Relaxed structures from a DFT study of Al on Si's site next to C on N's site in Si2N2O (Cmc21)

They can include metastable forms, forms that only their symmetry keeps from distorting, and reference structures, such as a clean host or a free molecule. Many lattices were held, and may come from another functional. Learned potentials proposed many of the starting structures, and made any amorphous part.

A supercell with the defect (1 Al, 1 C, 63 N, 32 O and 63 Si atoms), relaxed in r2SCAN:
160
Lattice="4.4423 8.2515 -9.7118 -4.4423 -8.2515 -9.7118 -13.327 -2.7505 0" pbc="T T T"
N -1.945 -0.68 -18.684
Si -11.759 -3.568 -17.008
Si -10.451 -0.814 -17.009
Si -7.302 -0.824 -16.998
Si -1.58 -0.821 -17.009
O -13.333 -3.884 -16.758
O -8.876 -1.151 -16.786
N -6.376 -2.063 -16.254
N -2.504 -2.063 -16.257
N -11.389 -2.048 -16.27
N -1.966 0.687 -16.257
N -6.943 0.668 -16.198
Si -10.47 -4.667 -14.589
Si -7.328 -4.667 -14.577
Si -11.774 -1.905 -14.6
Si -6.013 -1.923 -14.574
Si -2.867 -1.915 -14.583
Si -10.458 0.829 -14.569
Si -1.586 0.84 -14.587
Si -7.323 0.817 -14.531
O -0.017 1.193 -14.359
O -8.898 -4.322 -14.344
O -4.441 -1.595 -14.332
O -8.89 1.151 -14.292
N -10.803 -6.207 -13.873
N -11.426 -3.421 -13.877
N -6.385 -3.434 -13.829
N -2.484 -3.419 -13.827
N -10.837 -0.681 -13.825
N -6.941 -0.694 -13.802
N -1.946 -0.67 -13.831
N -6.393 2.073 -13.804
N -2.523 2.071 -13.83
Si -10.455 -6.301 -12.187
Si -11.754 -3.573 -12.193
Si -6 -3.58 -12.16
Si -2.856 -3.564 -12.156
Si -1.569 -0.817 -12.158
Si -2.885 1.925 -12.154
Si -1.572 4.664 -12.16
Si 1.573 4.671 -12.151
Si -7.319 -6.327 -12.144
Si -10.465 -0.834 -12.148
Si -7.315 -0.844 -12.131
Si -6.026 1.922 -12.131
O -8.889 -6.669 -11.888
O -13.328 -3.884 -11.917
O -4.425 -3.889 -11.921
O -8.89 -1.165 -11.9
O -4.454 1.603 -11.891
O -0.001 4.342 -11.907
N -10.777 -4.776 -11.548
N -15.271 -7.561 -11.393
N -11.395 -7.574 -11.44
N -6.896 -4.83 -11.401
N -11.399 -2.066 -11.397
N -6.37 -2.076 -11.389
N -2.478 -2.065 -11.393
N -10.824 0.683 -11.397
N -6.95 0.675 -11.389
N -1.965 0.683 -11.399
N -6.396 3.435 -11.387
N -2.507 3.434 -11.399
N 1.938 6.182 -11.398
Si -11.818 -7.48 -9.788
Al -10.317 -4.495 -9.816
Si -16.194 -10.171 -9.717
Si -14.94 -7.409 -9.719
Si -6.007 -7.426 -9.729
Si -7.21 -4.639 -9.717
Si -11.805 -1.904 -9.723
Si -5.962 -1.913 -9.723
Si -2.849 -1.896 -9.723
Si -10.459 0.823 -9.721
Si -7.313 0.815 -9.715
Si -1.589 0.846 -9.728
Si -6.02 3.578 -9.716
Si -2.883 3.577 -9.725
Si -1.563 6.309 -9.737
Si 1.576 6.327 -9.725
O -13.353 -7.092 -9.471
O -4.437 -7.1 -9.479
O -4.406 -1.498 -9.501
O -8.885 1.139 -9.464
O -0.035 1.251 -9.514
O -4.45 3.921 -9.478
O 0 6.653 -9.478
O -8.702 -4.184 -9.414
N -15.277 -8.92 -8.967
N -11.377 -8.942 -8.98
C -10.874 -6.166 -8.961
N -6.909 -6.176 -8.976
N -6.205 -3.446 -8.978
N -2.524 -3.417 -8.959
N -10.847 -0.679 -8.964
N -6.937 -0.702 -8.976
N -1.899 -0.674 -8.964
N -6.384 2.063 -8.972
N -2.536 2.066 -8.968
N -6.944 4.823 -8.968
N -1.943 4.812 -8.971
N 1.945 4.82 -8.969
N -11.46 -3.383 -8.926
Si -7.306 -6.315 -7.317
Si -5.971 -3.583 -7.288
Si -2.861 -3.567 -7.275
Si -11.77 -3.55 -7.269
Si -10.462 -0.828 -7.293
Si -7.316 -0.843 -7.307
Si -1.566 -0.811 -7.281
Si -6.024 1.922 -7.296
Si -2.886 1.929 -7.29
Si -1.572 4.67 -7.294
Si 1.575 4.674 -7.296
Si -10.475 -6.315 -7.195
O -8.892 -6.663 -7.111
O -8.889 -1.164 -7.056
O 0.001 4.346 -7.051
O -13.334 -3.894 -6.978
O -4.415 -3.92 -6.96
O -4.454 1.598 -7.032
N -6.945 -4.811 -6.551
N -6.374 -2.073 -6.552
N -6.956 0.673 -6.563
N -6.393 3.437 -6.554
N -15.236 -7.552 -6.541
N -10.855 -4.801 -6.495
N -2.505 -2.051 -6.538
N -11.387 -2.049 -6.509
N -10.821 0.689 -6.54
N -1.948 0.698 -6.536
N -2.509 3.441 -6.541
Si -7.321 -4.669 -4.875
Si -6.011 -1.93 -4.88
Si -2.872 -1.916 -4.864
Si -10.451 0.835 -4.868
Si -7.31 0.819 -4.889
Si -1.584 0.84 -4.861
Si -10.474 -4.656 -4.829
Si -11.766 -1.905 -4.845
O -8.893 -4.34 -4.618
O -4.445 -1.596 -4.614
O -8.878 1.15 -4.619
O -0.012 1.17 -4.601
N -11.393 -3.414 -4.087
N -6.384 -3.438 -4.121
N -2.502 -3.428 -4.113
N -10.833 -0.666 -4.1
N -6.954 -0.699 -4.14
N -1.945 -0.677 -4.111
N -2.524 2.072 -4.112
Si -7.311 -0.841 -2.472
Si -11.764 -3.57 -2.419
Si -10.458 -0.821 -2.433
Si -1.578 -0.826 -2.439
O -13.334 -3.9 -2.176
O -8.883 -1.152 -2.19
N -11.38 -2.06 -1.675
N -6.385 -2.073 -1.696
N -1.945 0.68 -1.686
